First-principles data

crystal & symmetry & case & functional & result \\
\hline
Fe7Pt & Pmmm & - & rVV10 & density of electronic states g(E) within roughly 0.2 eV on either side of the Fermi level 0.828 states/eV per atom; spin polarization around the Fermi energy -11.10 %; maximum local spin moment 2.806 μB; E_MAE (easy axis > 0) 0.024 meV per atom; magneto-crystalline anisotropy energy (MAE) per volume (positive values favour an easy axis) 0.312 MJ/m³; μ_orb of the most magnetic element 0.067 μB \\
V3Al & Pm-3n & +1.5% biaxial strain in the (001) plane & DFT (PBEsol) & density of electronic states g(E) within roughly 0.2 eV on either side of the Fermi level 1.589 states/eV per atom; mean in-plane stress σ∥ (positive = tensile) 1.024 GPa \\
Fe2PtPdNi2 & P4/mmm & - & v2-sregTM & density of electronic states g(E) within roughly 0.2 eV on either side of the Fermi level 0.991 states/eV per atom; spin polarization around the Fermi energy -63.65 %; maximum local spin moment 2.907 μB \\
NbWMo & C2/m & at 16 GPa & SCAN+rVV10 & density of electronic states g(E) within roughly 0.2 eV on either side of the Fermi level 0.444 states/eV per atom \\
Y4LuP5 & I4/m & +3% biaxial strain in the (001) plane, other dimensions held & hybrid DFT (HSE06) & density of electronic states g(E) within roughly 0.2 eV on either side of the Fermi level 0.034 states/eV per atom \\
TiGa7 & Fm-3m & +1% biaxial strain in the (001) plane, other dimensions held & DFT (PBEsol) & density of electronic states g(E) within roughly 0.2 eV on either side of the Fermi level 0.541 states/eV per atom; total energy per atom referenced to zero strain 1.719 meV per atom; mean in-plane stress σ∥ (positive = tensile) 1.771 GPa \\
ZnInPO & Pmc21 & -2.25% uniaxial strain along [100], other dimensions held & v2-sregTM & density of electronic states g(E) within roughly 0.2 eV on either side of the Fermi level 0.064 states/eV per atom \\
Pt3HgIn2 & P4/mmm & +4.5% biaxial strain in the (001) plane & hybrid DFT (HSE06) & density of electronic states g(E) within roughly 0.2 eV on either side of the Fermi level 0.318 states/eV per atom \\
ZrTaSe2Te2 & P-3m1 & at 2 GPa & optB86b-vdW & density of electronic states g(E) within roughly 0.2 eV on either side of the Fermi level 0.487 states/eV per atom \\
InGaNSb & P3m1 & - & hybrid DFT (HSE06) & density of electronic states g(E) within roughly 0.2 eV on either side of the Fermi level 0.216 states/eV per atom \\
Au4NiCd & P4/mmm & - & MS-B86bl & density of electronic states g(E) within roughly 0.2 eV on either side of the Fermi level 0.430 states/eV per atom \\
Nb5Ga2C3 & R-3m & - & DFT (LDA) & density of electronic states g(E) within roughly 0.2 eV on either side of the Fermi level 0.333 states/eV per atom \\
cubic Laves phase LaOs2 & - & - & DFT (r2SCAN) & density of electronic states g(E) within roughly 0.2 eV on either side of the Fermi level 1.155 states/eV per atom \\
Pt2CuAgGa4 & Pm & - & HSE12s & density of electronic states g(E) within roughly 0.2 eV on either side of the Fermi level 0.220 states/eV per atom \\
LuCuAl4Ge2 & R-3m & - & DFT (PBEsol) & density of electronic states g(E) within roughly 0.2 eV on either side of the Fermi level 0.162 states/eV per atom; arithmetic mean of the Voigt and Reuss shear moduli 55.76 GPa; isotropic Young's modulus in the Voigt–Reuss–Hill (VRH) scheme 138.3 GPa; elastic tensor component C11 166.6 GPa; elastic tensor component C12 63.85 GPa; elastic tensor component C13 45.10 GPa \\
Sn3Ga & Pm-3m & - & DFT (LDA) & density of electronic states g(E) within roughly 0.2 eV on either side of the Fermi level 0.552 states/eV per atom \\